According to r2SCAN, an O atom (bonded to 1 In and 2 Ga; 3.35 Å from the defect) at an O vacancy (charge 0; the missing O was bonded to 3 In and 1 Zn; nearest metals Zn at 1.7 Å, In at 1.8 Å, In at 2.6 Å, In at 3.1 Å and In at 3.3 Å) in InGaZnO4 (amorphous, quench rate = 3 K/ps) (remark: such values missed their lab check; a learned potential made the glass) has a ¹⁷O NMR quadrupolar coupling parameter C_Q of 3.99 MHz and an electric field gradient asymmetry parameter of 0.80.